| compound | symmetry | system | theory | computed band gap [eV] |
|---|---|---|---|---|
| cadmium mercury zinc sulfide CdHg$_3$ZnS$_5$ | R3m | at 2 GPa | evGW@r²SCAN | 0.90 |